Computed values

Task: estimate the r2SCAN ΔSCF on r2SCAN+rVV10 geometries result for a surface Hf atom (bonded to 6 O and H; 1.1 Å below the adsorbate-free surface's top heavy atom) beside reacted B2H6 (rearranged) on HfO₂(001) (monoclinic, hydroxylated, bridging OH at 7.6 nm⁻²) (coverage 0.95 × 10¹⁴ cm⁻²) (remark: its lab check passed, but had no case like this; other products may be lower; less sure for a transition metal in a compound).
Answer: ΔEB(Hf 4f7/2) relative to the substrate line 0.27 eV, Hf 4f7/2 initial-state shift vs. the substrate line 0.12 eV and ΔBE_final(Hf 4f7/2) vs. substrate peak 0.15 eV